Calculated properties

Task: estimate the HSE result for the Ca_Al-Zr_Al complex in α-Al₂O₃ (charge -1, spin 1/2, about C3 symmetry, nucleus: Ca with 6 O at 2.09 to 2.29 Å, part of the defect, 2.84 Å from the atom with the most spin) (remark: the isotropic part lacks core polarization).
Answer: a_iso for calcium-43 -2.71 MHz and anisotropic ⁴³Ca hyperfine constant b (A∥ = a + 2b) -0.69 MHz